At the PBE+U level, EuNi9Sn2 in P4/mbm shows an atomic volume of 13.9 Å³/atom.

At the HSE03 level, a sheet of GaSe (on the lattice of GaTe) shows a calculated lowest direct bandgap of 1.137 eV.

According to PBE, silicon(IV) oxide (SiO2) in C2 (-2% isotropic strain within the (001) plane) has a first-shell O bond distance (max.) of 1.647 Å and a relative change in the (001) interplanar spacing of 1.489 %.

According to PBE+rVV10L, Se6SnWZr in P3m1 has an average DOS within approximately ±0.2 eV of the Fermi level of 0.232 states/eV per atom.